Within r2SCAN+U, BaNi7Al4Ti2O18 in P-1, triclinic (temperature: 300) (remark: without scattering by spins) is found to have a lattice thermal conductivity in its best direction at 300 K by the Boltzmann equation in r2SCAN+U of 4.51 W/(m K), a mean lattice thermal conductivity with one isotope of each element at 300 K by the Boltzmann equation in r2SCAN+U of 4.15 W/(m K), a lattice thermal conductivity along a at 300 K by the Boltzmann equation in r2SCAN+U of 4.37 W/(m K), a lattice thermal conductivity along b at 300 K by the Boltzmann equation in r2SCAN+U of 4.02 W/(m K) and a lattice thermal conductivity along c at 300 K by the Boltzmann equation in r2SCAN+U of 4.11 W/(m K). Within r2SCAN+U, BaCu6O4 in I4_122, tetragonal (temperature: 300) is found to have a lattice thermal conductivity in its best direction at 300 K by the Boltzmann equation in r2SCAN+U of 1.48 W/(m K), a mean lattice thermal conductivity with one isotope of each element at 300 K by the Boltzmann equation in r2SCAN+U of 1.13 W/(m K), a share of the heat-carrying phonons' scattering that is by four-phonon collisions at 300 K by the Boltzmann equation in r2SCAN+U of 18.4 %, a free path beyond which half of the heat is carried at 300 K by the Boltzmann equation in r2SCAN+U of 10.8 nm, a lattice thermal conductivity along a at 300 K by the Boltzmann equation in r2SCAN+U of 0.95 W/(m K) and a lattice thermal conductivity along b at 300 K by the Boltzmann equation in r2SCAN+U of 0.95 W/(m K). Within r2SCAN+U, KCuO2 in Cmcm (temperature: 300) is found to have a lattice thermal conductivity in its best direction at 300 K by the Boltzmann equation in r2SCAN+U of 13.18 W/(m K), a mean lattice thermal conductivity with one isotope of each element at 300 K by the Boltzmann equation in r2SCAN+U of 6.28 W/(m K), a share of the heat-carrying phonons' scattering that is by four-phonon collisions at 300 K by the Boltzmann equation in r2SCAN+U of 15.3 %, a free path beyond which half of the heat is carried at 300 K by the Boltzmann equation in r2SCAN+U of 8.3 nm, a lattice thermal conductivity along a at 300 K by the Boltzmann equation in r2SCAN+U of 2.11 W/(m K) and a lattice thermal conductivity along b at 300 K by the Boltzmann equation in r2SCAN+U of 3.28 W/(m K). Within r2SCAN+U, galaxite (manganese aluminate) (temperature: 300, grain: 20) (remark: without scattering by spins) is found to have a lattice thermal conductivity in its best direction at 300 K by the Boltzmann equation in r2SCAN+U of 18.78 W/(m K), a mean lattice thermal conductivity with one isotope of each element at 300 K by the Boltzmann equation in r2SCAN+U of 18.80 W/(m K), a lattice thermal conductivity along a at 300 K by the Boltzmann equation in r2SCAN+U of 18.78 W/(m K), a lattice thermal conductivity along b at 300 K by the Boltzmann equation in r2SCAN+U of 18.78 W/(m K) and a lattice thermal conductivity along c at 300 K by the Boltzmann equation in r2SCAN+U of 18.78 W/(m K).